[r2SCAN] PtS (P4₂/mmc, #131), sheared by +1.5% between the [001] and [100] axes: strain-induced change in total energy = 0.378 meV/atom, shear stress = 0.431 GPa